Computed values

Task: estimate the r2SCAN result for arsenic-site selenium (site 1 of 3) in B$_6$PAs$_3$Sb$_2$ (#156) (substitution level 1/12).
Answer: ΔE$_{sub}$ 1.77 eV

Task: estimate the MS1 result for In substituting for Zn (next to 6 Pd and 8 Zn) in Pd2Zn3 (R-3m) (1 in 21) (remark: doubtful: it includes the strain energy of another functional's geometry).
Answer: ΔE$_{sub}$ 0.18 eV

Task: estimate the HSE06 result for Mn substituting for V in tetragonal scheelite BiVO4 (I41/a) (1 in 4) (remark: doubtful: it includes the strain energy of another functional's geometry).
Answer: ΔE$_{sub}$ 5.22 eV

Q: What does PBEsol give for phosphorus-site fluorine in chalcopyrite ZnSnP$_2$ (#122) (substitution level 1/16)?
A: The ΔE$_{sub}$ is -1.96 eV.

Task: estimate the r2SCAN result for Bi substituting for Pb (site 4 of 5) in Pb5SnSSe5 (P1) (1 in 15) (remark: doubtful).
Answer: ΔE$_{sub}$ 1.06 eV

Task: estimate the PBEsol result for zinc-site copper in BaZnPb (#194) (substitution level 1/8).
Answer: ΔE$_{sub}$ 0.50 eV

Task: estimate the r2SCAN result for chlorine-site iodine in Cs$_4$HClBr$_2$ (#10) (substitution level 1/4).
Answer: ΔE$_{sub}$ 0.95 eV

Task: estimate the HSE06 result for Zr substituting for Ti (site 3 of 3) in Ti3CrAl2C2 (P3m1) (1 in 12).
Answer: ΔE$_{sub}$ 0.57 eV

Task: estimate the r2SCAN result for oxygen-site fluorine (4-fold site) in Cu$_2$ZnSiO$_4$ (#12) (substitution level 1/16).
Answer: ΔE$_{sub}$ 1.01 eV

Task: estimate the PBEsol result for P substituting for Se (next to 4 Cd) in Cd3Hg3S4Se2 (P3m1) (1 in 6).
Answer: ΔE$_{sub}$ 1.98 eV

Q: What does r²SCAN+D3(BJ) give for P substituting for N in Sr3NBi (P63/mmc) (1 in 6)?
A: The ΔE$_{sub}$ is 0.79 eV.

Task: estimate the PET-OMat-S (machine-learned potential) result for osmium-site rhodium (site 2 of 2) in OsSi$_2$ (#64) (substitution level 1/8).
Answer: ΔE$_{sub}$ -0.06 eV